When Pb2TiBiO6 [No. 225] is calculated with LDA, the V/N is 13.6 A^3/atom.
We ran PBE on L12 Ni3Ge [No. 221] and found that its V/N is 11.5 A^3/atom.
When ZnSnPSb [Pmm2] is calculated with PBE, the heat of formation is -0.08 eV per atom.
We ran PW91 on inverse spinel cadmium indate [No. 74] (remark: doubtful: the gap is so narrow that the bands may be crossed or inverted) and found that its theoretical band gap is 0.11 eV.
We ran GFN1-xTB (tight binding) on omega-phase titanium ((11-20)-plane biaxial strain: +1.6%) and found that its strain energy Es is 7.005 meV per atom and its half-trace of the in-plane stress tensor (compression negative) is 3.295 GPa.
We ran MACE-MPA-0 (machine-learned potential) on LaTaN2O [No. 69] and found that its heat of formation is -2.04 eV per atom.
We ran SCAN on HfZr2SnS8 [No. 12] (cell parameters taken from HfTi2SnS8) and found that its theoretical band gap is 0.00 eV.
We ran GW (G₀W₀@PBE) on Al4P3As [Cm] (+3.6% biaxial strain in the (001) plane, other dimensions held) and found that its theoretical band gap is 2.13 eV.
We ran PBEsol on NiSiAs [F-43m] and found that its V/N is 14.9 A^3/atom.
We ran r2SCAN on ordered Ta0.5Nb0.5Co3 [No. 187] (uniaxial strain ∥ [0001]: +2.4%, transverse dimensions constant) and found that its electronic density of states near the Fermi level (within about 0.2 eV) is 0.858 states/eV per atom, its strain energy Es is 9.585 meV per atom and its uniaxial normal stress (compression negative) is 10.80 GPa.
We ran LDA on SnMoTe4 [No. 10] and found that its V/N is 27.8 A^3/atom.
When TiCrN2 [No. 156] (uniaxial strain ε = +1.5% along [0001]) is calculated with PBE, the a-axis length is 3.204 Å, the unit-cell edge length c is 5.187 Å, the density is 4.604 g/cm³, the average nearest-neighbor distance ⟨dNN⟩ is 1.950 Å, the shortest Ti–neighbor distance in the first coordination shell is 1.977 Å and the longest center-to-vertex distance in the Ti coordination polyhedron is 1.984 Å.